Calculated properties

Formula; Symmetry; Case; Functional; Remark; Result
cluster of 4 Al atoms on the bare InP(110) surface; -; lowest-energy non-flat-lying structure; r2SCAN+rVV10; the heaped form may be barely stable, or a saddle; "smallest Al-Al separation within the cluster 2.67 Å; shortest bond length to surface P 2.42 Å; net Bader charge of the cluster 2.97 e; net spin magnetisation of the cluster by Hirshfeld partitioning 0.0 μ_B; cluster/support interaction energy with the isolated cluster kept at its adsorbed geometry (positive for attraction) 5.10 eV"
the Si adatom on Si-terminated CrB-type ZrSi(010); -; ideal cut, lowest-energy termination; RPBE + transition-state theory with r2SCAN vibrations; the same calculation in r2SCAN missed its lab check on pure metals' adatoms; "log10 of the defect diffusivity along [001] in cm²/s at 300 °C -9.9; log10 of the surface mass-transport diffusivity δD (cm³/s) at 100 °C along [001], stoichiometric crystal -28.0; log10 of the surface mass-transport diffusivity δD (cm³/s) at 300 °C along [001], stoichiometric crystal -21.6; log10 of the surface mass-transport diffusivity δD (cm³/s) at 400 °C along [001], stoichiometric crystal -19.8"
the gas-phase reaction Hf(iBu)(NMe2)3 → HfH(NMe2)3 + Me2C=CH2; -; -; ωB97M(2)//PBE0-D3(BJ); not checked against measurements; enthalpy of activation at 298 K (one step) 122.7 kJ mol⁻¹
second transition state in the aqueous oxidation of the Si-H bond of Si(SiH3)(NH2)(OH)-H (a cluster model of silicon with nitrogen) by H2O2; -; "3 further explicit waters, etchant at 1 mol/L, multistep oxidation; at this point: 3 H transfers"; B3LYP-D4/C-PCM; -; "Si–H distance to the leaving group 1.487 Å; imaginary frequency magnitude 452 1/cm"
the reaction 2 Co(acac)2(g) + 9 Al(CH3)3(g) → Co2Al9(s) + 5/6 CH3CHCH2(g) + 21/2 C2H4(g) + 8 CO(g) + 31/2 CH4(g); -; acac: acetylacetonate; rev-vdW-DF2; this method missed its lab check, putting depositions too far uphill; "E_elec(products) − E_elec(reactants) 4.56 eV; reaction free energy at 200 °C with each gas at 1 bar -10.01 eV; reaction free energy at 300 °C with each gas at 1 bar -12.84 eV; reaction free energy at 400 °C with each gas at 1 bar -15.60 eV"
hydroxylated monoclinic ZrO2(-111), with 4.5 bridging OH per nm²; -; "reaction C3H9Si* + H2O → C3H10OSi + H* at a full inhibitor layer of (dimethylamino)trimethylsilane (bound by SiMe3(NMe2) + H* → SiC3H9* + C2H7N; 3.0 per nm²), 1.33 nm² cell, gas at 10 Pa"; transition-state theory on ωB97M-V//r2SCAN+rVV10; "r2SCAN+rVV10 missed its lab check on layers' densities and losses; a lower path may exist; with estimated vibrations"; "log10 of the net rate per site in s⁻¹ at 150 °C, ignoring competing reactions -5.8; log10 of the net rate per site in s⁻¹ at 250 °C, ignoring competing reactions -4.7; log10 of the net rate per site in s⁻¹ at 350 °C, ignoring competing reactions -3.9; log10 of the net rate per site in s⁻¹ at 450 °C, ignoring competing reactions -3.4"
0.25 ML O(fcc)/Ir(111)-(2×2); -; "surface Ir atom (bonded to 9 Ir, and to C of the adsorbate; 1.2 Å below the adsorbate-free surface's top heavy atom) beside the adsorbed product of the step RuCp2 → Ru(C5H5)* + C5H5*, adsorbed at an areal density of 0.98/nm²"; r2SCAN+rVV10; the product may have lower forms; "length of the shortest iridium–iridium bond 2.66 Å; upper end of the Ir–Ir bond-length range 2.76 Å; interatomic distance of the Ir-C bond (substrate to adsorbate) 2.14 Å"
originally adsorbate-free bixbyite Y₂O₃(111) following oxygen-to-chlorine exchange (1.5 O removed per nm², 2 Cl added per O removed); -; 1.94 nm² supercell; rev-vdW-DF2//r2SCAN+rVV10; -; surface-modification-induced change in vacuum level relative to the electrostatic potential at the slab center 0.87 eV
Cu; Fm3̄m; step edge parallel to [001] between (110) terraces, obtained from the unreconstructed stepped (430) surface with single-layer steps and 8.8 Å terraces; RPBE on rescaled PBEsol geometries; "rough, as it depends on the slab's thickness; such dipoles came out smaller than the few measured ones"; step-induced dipole moment μ per edge repeat (μ > 0 lowers the work function) 0.023 D
gas-phase dissociative electron attachment e⁻ + SiF3(OiPr) → SiF2(OiPr)⁻ + F; -; -; ωB97M-V//ωB97X-D3(BJ); not checked against measurements; thermodynamic threshold energy at 0 K 4.87 eV
MoF₆* dissociation to MoF₅* + F* on Zn/Mo(110) with 14.3 Zn atoms/nm²; -; supercell area of 1.12 nm²; RPBE//rev-vdW-DF2; "DFT didn't follow the whole path; the clean surface's value is doubtful; it binds differently on the clean surface"; ΔETS relative to the clean surface (gas-phase reference for both) 1.41 eV
gas-phase dissociative ionization e⁻ + Ni(CO)2(py) → Ni(CO)(py) + CO⁺ + 2 e⁻; -; py: pyridine; r2SCAN-D4//ωB97X-D3(BJ); not checked against measurements; thermodynamic threshold energy at 0 K 15.40 eV
a bilayer of WSSe (Se-W-S from the bottom) on MoSSe (Se-Mo-S from the bottom) in AbA CbC stacking; -; sites lettered from the bottom, anions in capitals, strained to a common lattice; HSE06 on r2SCAN+rVV10 geometries; not checked against measurements; calculated VBM–CBM gap 1.09 eV
aqueous half-reaction [FeCl(H2O)5]²⁺ + e⁻ ⇌ [FeCl(H2O)5]⁺; -; -; PBE0-D3(BJ)/SMD//B3LYP-D4 with 12 explicit outer waters; the method's mean absolute error on like measurements is 0.19 V; standard electrode potential relative to the standard hydrogen electrode (SHE) 0.80 V
Si-Si bond oxidation by H₂O₂ in water (silicon cluster model Si(SiH₃)(OH)F-SiH₃); -; multistep oxidation in 1 M etchant with 3 extra explicit solvent waters; ωB97M-V/SMD//B3LYP-D4; this method missed its lab check; "gas-phase electronic contribution to the activation free energy at 25 °C -15.1 kJ mol⁻¹; implicit solvation term in ΔG‡ (25 °C) 46.7 kJ mol⁻¹; ZPE contribution to ΔG‡ at 25 °C 2.9 kJ mol⁻¹; ΔH‡_thermal (25 °C, excl. ZPE) -3.7 kJ mol⁻¹; activation entropy term −TΔS‡ at 25 °C 60.6 kJ mol⁻¹"
Mg/Zr co-substituted wurtzite Al₀.₇₅Sc₀.₂₅N with cation-site fractions of 2.08% Mg and 2.08% Zr; -; cell and ions relaxed to zero stress, single Al₃₄Sc₁₂ZrMgN₄₈ SQS cell; hybrid DFT (HSE06); -; "ε11^S (static, ⊥ c) 9.08; ε33^S (static) 12.21"
CH₃NC(CH₃)NCH₂_ads → CH₃NC(CH₃)NCH_ads + H_ads on aluminum-terminated RuAl(100); -; -; rev-vdW-DF2; -; "length of the breaking C-H bond in the transition state 1.92 Å; absolute value of the transition-state imaginary frequency, frozen slab 587 1/cm; total net Bader charge of the adsorbed species in the TS geometry -1.84 e; ZPE correction to Ea,fwd -0.18 eV"
hydrogen interstitial (H_i) in amorphous In₂O₃; -; charge -1, hydroxyl O bonded to In at 2.24, 2.26 and 2.27 Å, next O at 1.78 Å from H; DFT (r2SCAN); "a learned potential made the glass; this method's wavenumbers just missed their lab check"; "O-H stretching vibration wavenumber without anharmonic correction 3116 1/cm; O–H bond distance 0.996 Å; Bader charge on H 0.63 e"
a-SiO₂ (4.1 OH/nm²); -; band of the antisymmetric C-H stretch of CH3 bonded to O (4 modes per cell) at the reacting site after the step O-H* + Si(nPr)(OMe)3 → O-Si(nPr)(OMe)2* + MeOH, 1.5 nm² surface cell; DFT (PBEsol); "such values missed their lab check in r2SCAN+rVV10; one small patch, and a learned potential made the glass; the product may have lower forms"; harmonic band position averaged over modes with intensities as weights 3024 1/cm
an O vacancy in amorphous InGaZnO4 (cooled at 3 K/ps); -; 168-atom sample no. 5; r2SCAN + transition-state theory; "a learned potential made the glass; not checked against measurements"; "log10 of the defect diffusivity in cm²/s, charge +2, 100 °C -22.8; log10 of the defect diffusivity in cm²/s, charge +2, 200 °C -18.1; log10 of the defect diffusivity in cm²/s, charge +2, 300 °C -15.1; log10 of the defect diffusivity in cm²/s, charge +2, 400 °C -13.0"
substitutional Br on the N site (Br_N) in freestanding monolayer h-BN; -; -; hybrid DFT (HSE06); a further charge may be stable; "preferred charge state when the Fermi level lies at the middle of the band gap 0.00 e; highest stable charge state 1 e; smallest stable q (signed) -1 e"
CH₃NCN(ads) → CH₃N(ads) + CN(ads) on CoSi₂(111) with Si termination; -; -; harmonic transition-state theory on RPBE//rev-vdW-DF2; -; "200 °C forward rate constant, log10(k/s⁻¹) 1.5; 300 °C forward rate constant, log10(k/s⁻¹) 3.4; 400 °C forward rate constant, log10(k/s⁻¹) 4.7; log10 of the reverse rate constant in s⁻¹ at 300 °C, per site at unit coverages 7.1"
a-ZrO₂ with Pt(111) top and bottom electrodes; -; "Pt atom (bonded to 1 O at 2.10 Å and 9 Pt at 2.72 to 2.88 Å; in the electrode's outer plane) in a stack"; LAK ΔSCF on r2SCAN geometries; "atoms' shifts narrowly missed their lab check; one small model of the interface"; XPS binding-energy shift of Pt 4f referenced to the average line in the electrode's interior 0.50 eV
OSiO adsorbate on the Co/Si-terminated CoSi(100) facet; -; -; rev-vdW-DF2; -; "d(O_ads–Si_surf), shortest 1.76 Å; d(Si_ads–Co_surf), shortest 2.27 Å; shortest Si_ads–Si_surf distance 2.44 Å; maximum O-Si bond length within the adsorbate 1.73 Å"
SiCl₂CH₂CHCH₂/NiSi₂(111) (Si-terminated); -; -; rev-vdW-DF2; -; "Bader charge on the adsorbate (net) -1.22 e; work function shift on adsorption at 1 adsorbate per 1.15 nm² 0.01 eV; largest harmonic frequency of the adsorbed species 2970 1/cm"
Cl at the asymmetric 70° grain boundary (10 -6 -4 1)/(8 -6 -2 -9) in hcp Ru; -; lowest arrangement found, 1.99 solute atoms per nm²; r2SCAN + Landauer transport; "this method missed its lab check on pure metals' clean boundaries; the solute changed the boundary's structure"; "added area-specific resistance vs. the undoped boundary 0.146 fΩ m²; area-specific resistance 0.906 fΩ m²; mean electron reflectance with the (10 6̄ 4̄ 1) grain as the incident side 56.2 %; mean electron reflectance with the (8 6̄ 2̄ 9̄) grain as the incident side 61.5 %; ballistic Landauer conductance per unit area 0.6496 ×10¹⁵ S/m²"
gas-phase reaction Si(CH3)2(N(CH3)2)2 + Si(OH)(CH3)(OSiH3)2 → Si(CH3)(OSiH3)2(OSi(CH3)2(N(CH3)2)) + HN(CH3)2; -; "second reactant: a molecular model of a silanol beside a methyl; surface modeled: a low-k organosilicate"; transition-state theory with Eckart tunneling on ωB97M-V//ωB97X-D3(BJ); "not checked against measurements; part of the path wasn't followed, so the barrier may be higher"; "log10 of the bimolecular rate constant in cm³/(molecule·s) at 100 °C (high-pressure limit) -22.0; log10 of the bimolecular rate constant in cm³/(molecule·s) at 200 °C (high-pressure limit) -21.2; log10 of the bimolecular rate constant in cm³/(molecule·s) at 300 °C (high-pressure limit) -20.6; log10 of the bimolecular rate constant in cm³/(molecule·s) at 400 °C (high-pressure limit) -20.2"
Ti(cyclo[CCHCHCHCH])(N(CH3)2)3 adsorbed on Si-terminated C49-TiSi2(021) (axes a < c < b); -; -; rev-vdW-DF2; -; "Bader charge on the adsorbate (net) -1.21 e; work function shift on adsorption at 1 adsorbate per 1.9 nm² -1.39 eV; largest harmonic frequency of the adsorbed species 3143 1/cm"
diamond (C); -; point defect In_C, defect charge +1, spin moment 2 μB, concentration 1·10²⁰ cm⁻³, neglecting scattering by free electrons and holes; r2SCAN + T-matrix and Boltzmann transport; "this method missed its lab check on dopants that give free carriers; leaves out scattering by the defect's spin or reorientation; rough, as its spin state depends on the k-points"; "mean phonon relaxation rate due to defect scattering at 4 THz 21 ns⁻¹; mean phonon relaxation rate due to defect scattering at 6 THz 650 ns⁻¹; mean phonon relaxation rate due to defect scattering at 8 THz 100 ns⁻¹; mean phonon relaxation rate due to defect scattering at 12 THz 210 ns⁻¹; mean phonon relaxation rate due to defect scattering at 16 THz 190 ns⁻¹; mean phonon relaxation rate due to defect scattering at 24 THz 150 ns⁻¹"
Mo single atom on pristine 1T-phase HfSe₂ monolayer, free-standing; -; -; RPBE on r2SCAN+rVV10 geometries; not checked against measurements; barrier to cross the sheet from its landing position 1.76 eV
amorphous Al₂O₃ surface with an OH density of 7.2 nm⁻²; -; "reaction O-H* + MoCl5 → O-MoCl4* + HCl at a full inhibitor layer of HCOOH (bound by HCOOH + OH* → CHO2* + H2O; 4.5 per nm²), less one molecule per cell,, surface cell area 1.11 nm², p = 10 Pa"; transition-state theory on rev-vdW-DF2//r2SCAN+rVV10; "not checked against measurements; one patch of a glass that a learned potential made; the slab has a lower form; with estimated vibrations"; "Arrhenius Ea of the reaction from the adsorbed state at 400 °C 2.03 eV; log10 of the forward rate constant from the adsorbed state (s⁻¹) at 400 °C -2.0; log10 of the reverse rate constant in s⁻¹ at 400 °C 5.5; log10 of the reaction probability at 400 °C -9.8"
second transition state in the aqueous oxidation of the Si-H bond of Si(SiH3)(PH2)(OH)-H (a cluster model of silicon with phosphorus) by peracetic acid; -; "3 further explicit waters, etchant at 1 mol/L, multistep oxidation; at this point: H-O forms, Si-H breaks, O-O breaks and H transfer"; ωB97M-V/SMD//B3LYP-D4; -; "Si–H(leaving group) Wiberg bond index 0.63; IAO atomic charge at the Si centre 1.01 e; leaving-hydrogen IAO charge -0.12 e"